With DD-RSH-CAM, we obtain for a Ca-on-C substitution in 4H-silicon carbide (at the 2b Wyckoff position with 4 Si nearest neighbours, average distance 1.88 Å) (remark: a further charge may be stable) a maximum stable charge state of 4 e.